Calculated properties

NH2* + O* -> NH* + OH* step on the Si-terminated Mo3Si(110) slab; optB88-vdW//rev-vdW-DF2 (remark: the same calculation in rev-vdW-DF2 missed its lab check; a lower minimum lies just before the saddle); activation barrier from the separately adsorbed reactants 0.69 eV
O vacancy in low-density a-InGaZnO4 (density 4.75 g/cm³), sample #5, 168 atoms; DD-PBE0 + transition-state theory with r2SCAN prefactors (remark: a learned potential made the glass; not checked against measurements; corrected for the glass's own relaxation); log10 of the defect's diffusivity in cm²/s (at 100 °C, Fermi level at the conduction band minimum, with trapping at charge 0) -42.6; log10 of the defect's diffusivity in cm²/s (at 200 °C, Fermi level at the conduction band minimum, with trapping at charge 0) -33.8; log10 of the defect's diffusivity in cm²/s (at 300 °C, Fermi level at the conduction band minimum, with trapping at charge 0) -28.0; log10 of the defect's diffusivity in cm²/s (at 400 °C, Fermi level at the conduction band minimum, with trapping at charge 0) -24.0
gaseous TiCl3(OMe)⁻, doublet, anion of: trichloro(methoxo)titanium; ωB97X-D3(BJ); Hirshfeld charge on the Ti atom 0.32 e; least positive Hirshfeld charge on one Cl atom -0.36 e; most positive Hirshfeld charge on one Cl atom -0.34 e; Hirshfeld charge on the methoxo ligand -0.28 e; Hirshfeld spin population on the Ti atom 0.90; lowest Hirshfeld spin population on one Cl atom 0.01
methylated amorphous SiO2 (a model of SiOCH), with 2.8 Si-CH3 and 1.4 OH per nm², reaction Ru(chd)(CO)3 → Ru(chd)(CO)2* + CO (Ru(chd)(CO)3 = tricarbonyl(1,3-cyclohexadiene)ruthenium) at a full inhibitor layer of (dimethylamino)trimethylsilane (bound by SiMe3(NMe2) + H* → SiC3H9* + C2H7N; 0.7 per nm²), 1.45 nm² cell, gas at 10 Pa; transition-state theory on optB88-vdW//r2SCAN+rVV10 (remark: not checked against measurements; one patch of a glass that a learned potential made; the slab may have a lower form; with estimated vibrations); Arrhenius activation energy of the reaction from the adsorbed state (250 °C) 1.61 eV; log10 of the rate constant of the reaction from the adsorbed state in s⁻¹ (250 °C) -2.8; log10 of the reaction probability per collision (250 °C) -14.4
Sr2Au6Zn3 [R-3c, #167], geometry optimized at the r²SCAN level; hybrid DFT (HSE06); ballistic conductance per area (across the (0001) plane) 0.458 ×10¹⁵ S/m²; ballistic conductance per area (across the (10-10) plane) 0.427 ×10¹⁵ S/m²; ballistic conductance per area (across the (11-20) plane) 0.424 ×10¹⁵ S/m²; ballistic conductance per area (across the (10-11) plane) 0.431 ×10¹⁵ S/m²
the Σ29 (520)[001] symmetric tilt grain boundary in diamond-cubic Si; DFT (PBEsol) (remark: from thin grains and few k-points, so it can be tenths of an eV off); calculated band gap 0.73 eV
C at the Σ5 (310)[001] symmetric tilt grain boundary in bcc Mo, one solute atom per 0.78 nm²; DFT (PBEsol) (remark: the same calculation in r2SCAN missed its lab check); segregation energy from an interstitial site in bulk Mo (negative if bound) (most stable site) -2.36 eV
aqueous conversion of [Zr(C6H5O7)(OH)(H2O)4] (dodecahedral, singlet, ligand bound by 1 alcohol O and 2 carboxyl O, protonated at carboxyl O) to [Zr(C6H5O7)(OH)(H2O)3] (capped trigonal prismatic, singlet, ligand bound by 1 alcohol O and 2 carboxyl O, protonated at carboxyl O), balanced by liquid water; ligand, in any protonation state: citrate; ωB97M-V/SMD//B3LYP-D4 with 12 explicit outer waters and a learned potential's vibrations (remark: not checked against measurements; unsure by about 10 kJ/mol); standard Gibbs energy change at 25 °C 1.0 kJ/mol
Pt(111)/wz-Al0.67Sc0.33N(0001)/Pt(111) heterostructure under short-circuit conditions, 8 cation planes thick, ordered alloy with zigzag chains of the rarer cation, fcc Pt strained to fit the film, single domain, with 1 N added for each outermost cation at its top interface, polarized away from the top interface; RPBE on r2SCAN+rVV10 geometries (remark: not checked against measurements; an interface reacted); out-of-plane electric field in the film (negative if it opposes the polarization) -0.7 MV/cm
Ge dangling bond (O_3≡Ge•) near the nitrided GeO2/Ge(001) interface, 5.1 Å into the amorphous GeO2 from interface 1, total charge 0, reaction: Ge• + H2 → Ge-H + H; DFT (r2SCAN) (remark: one path at one site in one model; a doubtful saddle; no saddle lies above both ends; not checked against measurements); energy of the transition state relative to the neutral dangling bond alone and H2 in the gas 1.03 eV
wurtzite gallium mononitride [P6_3mc, #186], hydrogen–iron defect pair (H_i–Fe_Ga), charge 0, spin 2, about Cs symmetry, nucleus: Ga with 4 N at 1.93 to 1.95 Å, 3.24 Å from the atom with the most spin, mean of 2 alike; r2SCAN on HSE06 geometries; quadrupole coupling eQVzz/h of ⁶⁹Ga -3.06 MHz; net spin on the atom (in its Voronoi cell) 0.011 electrons
GaCl3 adsorbed on bare anatase TiO2(101), coverage 0.86 per nm², intact; HSE06-D3//r2SCAN+rVV10 (remark: not checked against measurements; counts from the monomer, though the vapour can be largely dimers); adsorption energy (negative if bound) -2.33 eV
wurtzite aluminium nitride [P6_3mc, #186], arsenic-on-aluminum substitution, lowest-energy configuration for each charge state; DD-r2SCAN (remark: not checked against measurements); transition level above valence band (0/-2) 5.12 eV; pressure coefficient of the transition level's height above the valence band (0/-2) 22 meV/GPa; pressure coefficient of the transition level's depth below the conduction band (0/-2) 22 meV/GPa
AlMe3 adsorbed on bare In0.5Ga0.5As(110), molecularly adsorbed at 0.69 per nm²; r2SCAN+rVV10 (remark: this method missed its lab check; the alloy is an ordered stand-in; counts from the monomer, though the vapour can be largely dimers); adsorption energy (negative if bound) -1.28 eV
Hf0.5Zr0.5O2 with the monoclinic P21/c structure and 6.25% cationic substitution by Si, on a (111) polar-phase template at -2% epitaxial strain, in its own energetically favored orientation, one Hf15Zr15Si2O64 quasirandom configuration; DFT (r2SCAN) (remark: not checked against measurements; the monoclinic phase is strongly distorted); calculated band gap (counting any defect levels) 4.56 eV
hydroxylated m-HfO2(-111) (2.3 terminal OH/nm², 2.3 bridging OH/nm²), reaction O-H* + SiMe3(NMe2) → O-SiMe3* + HNMe2 (SiMe3(NMe2) = (dimethylamino)trimethylsilane), in-plane cell area 1.31 nm²; rev-vdW-DF2//r2SCAN+rVV10 (remark: not checked against measurements; the reference surface relaxed to a lower form); reaction energy (from the separated reactants to the adsorbed products) -1.22 eV; reaction energy (from the separated reactants to the separated products) -0.94 eV; desorption energy of the gaseous product 0.29 eV
the gas-phase reaction Mo(NtBu)2(StBu)2 → Mo(NtBu)2(StBu) + StBu; ωB97M(2)//PBE0-D3(BJ) (remark: not checked against measurements); bond dissociation enthalpy at 298 K 346.3 kJ/mol
gas-phase ion-pair dissociation e⁻ + CrOF → CrF⁺ + O⁻ + e⁻; CCSD(T)//ωB97X-D3(BJ) (remark: not checked against measurements; some of this molecule's thresholds have a large triples correction); thermochemical threshold energy at 0 K 11.98 eV
an interstitial N2 molecule in amorphous In-Ga oxide (In:Ga = 1:1), at a site beside a void where it rests at charge 0 as an N2 molecule, with N bonded to In at 2.60 Å, and N bonded to Ga at 2.28 Å, Fermi level at the conduction band minimum, against N2 gas; hybrid DFT (HSE06) (remark: a learned potential made the glass; not checked against measurements; without dispersion; one site in one model); formation energy (charge 0) 0.86 eV
W(110) (clean surface), reaction [C5H4N]* + HfI4 → I* + [C5H4N]HfI3* at a full inhibitor layer of pyridine (bound by pyridine → C5H4N* + ½ H2; 4.7 per nm²), in-plane cell area 1.48 nm²; optB88-vdW//r2SCAN+rVV10 (remark: not checked against measurements); reaction energy (from the separated reactants to the adsorbed products) 1.16 eV
decomposition of surface-bound SiCl2 to surface-bound SiCl and Cl on Ru(0001) with 15.7 coadsorbed Si atoms per nm², slab cell with a surface area of 1.02 nm²; rev-vdW-DF2 (remark: this method missed its lab check on clean surfaces' barriers; the layer is metastable); activation barrier from the adsorbed reactant 0.28 eV; reverse activation barrier from the separately adsorbed products 0.47 eV; energy of the transition state relative to the gas-phase reactant -1.86 eV; energy of the transition state less that on the clean surface, both relative to the gas 1.41 eV
polar orthorhombic (Pca21) Hf0.5Zr0.5O2 with Ca on 6.25% of the cation sites and compensating vacancies on 3.12% of the O sites, (111) film, +2% epitaxial strain, one Hf15Zr15Ca2O62 SQS supercell; r2SCAN+rVV10; mean Born effective charge of Ca 2.52 e; mean Born effective charge of Hf 5.18 e; mean Born effective charge of Zr 5.27 e; mean Born effective charge of O -2.61 e
calcium disilicide [R-3m, #166], silicon vacancy, Si (6c), 1NN: Si, 2.43 Å; r2SCAN + defect scattering theory (remark: not checked against measurements; may not be converged with the cell's size); residual resistivity in the dilute limit (averaged over directions) 50.5 μΩ cm per at.%; residual resistivity in the dilute limit (along a) 41.0 μΩ cm per at.%; residual resistivity in the dilute limit (along c) 69.6 μΩ cm per at.%
periodically repeated stack of (001)-oriented TiO2 and GeO2 layers on a common anatase lattice, 2/2 cation-plane stacking, zero stress, P21/m, ideal anatase axes a ≤ b; PBEsol on r2SCAN+rVV10 geometries (remark: not checked against measurements); mean Born effective charge of O along a -2.55 e; mean Born effective charge of O along b -2.66 e; mean Born effective charge of O along c -2.34 e